crystal  space group  theory  result
Ni5RuZn4  No. 123  r2SCAN  interband ε2 (3 eV) 9.6; interband ε2 (5 eV) 7.4
Ca3Co2Sn7  No. 65  r2SCAN  formation energy -0.3 eV per atom